Computed values

Zn4TeS3 in Pmn21
functional: r²SCAN+rVV10
compression modulus: 72 GPa

Mo8Eu4KCs3O32 in F222, no. 22
functional: r2SCAN meta-GGA
calculated energy gap: 0.42 eV

Tl2SeS in Fmmm
functional: the study of doping limits (r²SCAN+rVV10, against HSE06's band edges)
p-type doping limit relative to the valence band maximum: -0.52 eV

scandium zinc nitride (Sc3ZnN) in Pm-3m, no. 221, (110) surface plane
functional: r2SCAN meta-GGA
surface formation energy: 1.72 J m-2

ZnSn(BO3)2 in R-3, (0001) surface
functional: r2SCAN meta-GGA
surface formation energy: 0.92 J m-2

cesium potassium copper selenide (Cs16KCu15Se16) in C2/m, no. 12
functional: HSEsol
net magnetization: 0.00 Bohr magnetons per atom

InZnON in Pca21, no. 29
functional: r²SCAN+rVV10
average volume per atom: 13.6 Å3/atom

Cr7P6O24 in P-1, no. 2
functional: r²SCAN+U
rigidity modulus: 69 GPa
elastic modulus (E): 178 GPa